Computed values

According to HISS, the (100) Ti8AlSb2 surface [C2/m] (13.3 Å film) has a calculated band gap E_g of 0.00 eV.
According to HSE06, the (001) OsGa2 surface [Fddd] (8.7 Å film) has a calculated band gap E_g of 0.00 eV.
At the HSE06 level, the (100) MgPbSe2 surface [C2/m] (10.1 Å film) shows a calculated band gap E_g of 0.64 eV.
Experimentally, bulk YSe (Fm-3m) has a band gap of 0 eV (a metal, no gap). According to r2SCAN, the (001) surface of rock-salt YSe [Fm-3m] (14.2 Å film) has a calculated band gap E_g of 0.00 eV.
According to HSE06, ordered In0.25Al0.75As0.25Sb0.75 [Cm] has a calculated band gap E_g of 0.99 eV.
Measurements on bulk MgCu2SiS4 (orthorhombic, Pmn21) find a band gap of 3.2 eV. According to r2SCAN, the (100) MgCu2SiS4 surface [I-42m] (8.1 Å film) has a calculated band gap E_g of 0.92 eV.
Experimentally, LaIrGe (tI12 (LaPtSi), I41md) has a band gap of 0 eV (a metal, no gap). At the LDA level, LaIrGe [P213] shows a calculated band gap E_g of 0.00 eV.
Experiment gives bulk InAs (zinc blende, F-43m) a band gap of 0.36 eV. At the PBEsol level, the (001) rock-salt InAs surface (11.3 Å film) shows a calculated band gap E_g of 0.00 eV.